Calculated properties

formula	space group	method	range-separation parameter of the model dielectric function [Å⁻¹]
trigonal Ag2SnTe2	#164	a fit to the RPA's screening (on r2SCAN's bands)	1.22
orthorhombic PbICl	#62	a fit to the RPA's screening (on r2SCAN's bands)	1.21
rhombohedral InAlSe3	#160	a fit to the RPA's screening (on r2SCAN's bands)	1.20
tetragonal KBaAs	#129	a fit to the RPA's screening (on r2SCAN's bands)	1.13
orthorhombic NaAlS2	#33	a fit to the RPA's screening (on r2SCAN's bands)	1.18
hexagonal K2BaSrSb2	#187	a fit to the RPA's screening (on r2SCAN's bands)	1.12
matlockite (PbClF)	P4/nmm	a fit to the RPA's screening (on r2SCAN's bands)	1.29
monazite-type CaSO4	P21/c	a fit to the RPA's screening (on r2SCAN's bands)	1.48
monoclinic Hg2As2PBr	#15	a fit to the RPA's screening (on r2SCAN's bands)	1.23
rhombohedral La3SbTe3	#161	a fit to the RPA's screening (on r2SCAN's bands)	1.25
orthorhombic Li5Lu5Mg2O12	#22	a fit to the RPA's screening (on r2SCAN's bands)	1.42
orthorhombic Ba2Si	#62	a fit to the RPA's screening (on r2SCAN's bands)	1.12
Yb3Hf2O7	Cmc21	a fit to the RPA's screening (on r2SCAN's bands)	1.40
rock-salt AgBr	Fm-3m	a fit to the RPA's screening (on r2SCAN's bands)	1.29
orthorhombic Cs2GeP2	#72	a fit to the RPA's screening (on r2SCAN's bands)	1.13
tetragonal YPaBr8	#82	a fit to the RPA's screening (on r2SCAN's bands)	1.22
InGaSe3	R3m	a fit to the RPA's screening (on r2SCAN's bands)	1.21